Simulation summary

- reaction MoH2Cp2(g) + Si2H6(g) → MoSi2(s) + 2 CpH(g) + 3 H2(g): RPBE//rev-vdW-DF2 (remark: this method missed its lab check, putting depositions too far uphill) electronic reaction energy -1.64 eV, reaction free energy with each gas at 1 bar (200 °C) -3.38 eV, reaction free energy with each gas at 1 bar (300 °C) -3.73 eV, reaction free energy with each gas at 1 bar (400 °C) -4.09 eV
- reaction Ir(cod)Cp(g) + 69/4 O2(g) → Ir(s) + 13 CO2(g) + 17/2 H2O(g), cod: 1,5-cyclooctadiene: RPBE//rev-vdW-DF2 (remark: this method missed its lab check, putting depositions too far uphill) electronic reaction energy -71.38 eV, reaction free energy with each gas at 1 bar (200 °C) -73.09 eV, reaction free energy with each gas at 1 bar (300 °C) -73.53 eV, reaction free energy with each gas at 1 bar (400 °C) -73.98 eV
- reaction 1/2 [Cu(Me-amd)]2(g) → Cu(s) + 1/2 HMe-amd(g) + 1/2 CH3CHNCH3(g) + 1/2 HCN(g), HMe-amd: N,N'-dimethylacetamidine, Me-amd: N,N'-dimethylacetamidinate: r2SCAN+rVV10//rev-vdW-DF2 (remark: this method missed its lab check, putting depositions too far uphill) electronic reaction energy 0.30 eV, reaction free energy with each gas at 1 bar (200 °C) -0.62 eV, reaction free energy with each gas at 1 bar (300 °C) -0.79 eV, reaction free energy with each gas at 1 bar (400 °C) -0.97 eV
- reaction WBr5(g) + 15/17 (CH3)3CNH2(g) → W(s) + 20/17 CH3CCH(g) + 0.4412 N2(g) + 5 HBr(g): RPBE//rev-vdW-DF2 (remark: this method missed its lab check, putting depositions too far uphill) electronic reaction energy 4.38 eV, reaction free energy with each gas at 1 bar (200 °C) 0.44 eV, reaction free energy with each gas at 1 bar (300 °C) -0.23 eV, reaction free energy with each gas at 1 bar (400 °C) -0.90 eV